rev-vdW-DF2 run on surface step Ti(C6H6)2* → Ti(C6H6)* + C6H6* on Si-terminated C54-TiSi2(111) with a preadsorbed N(CH3)2 coverage of 3.9 nm⁻², surface cell area 1.82 nm² (remark: this method missed its lab check on clean surfaces' barriers; the barrier may be too high, as the path starts above the reactants' lowest state; the layer rearranges into a higher form than its reference, and a lower one may exist; the search may have missed a lower arrangement of the layer; DFT didn't follow the whole path; it binds differently on the clean surface; the clean surface's value is doubtful) finished: energy of the transition state less that on the clean surface, both relative to the gas = 1.85 eV
ωB97X-D3(BJ) run on initial complex of W(CH3)2F4 with Al(CH3)3 on the gas-phase ligand-exchange pathway to W(CH3)3F3 + Al(CH3)2F, multiplicity = 1 finished: W-F distance (bond that the reaction breaks) = 2.00 Å, W-F Mayer bond order (bond that the reaction breaks) = 0.59, Al-C distance (bond that the reaction breaks) = 1.98 Å, Al-C Mayer bond order (bond that the reaction breaks) = 1.01, W-C distance (bond that the reaction forms) = 3.90 Å, W-C Mayer bond order (bond that the reaction forms) = 0.04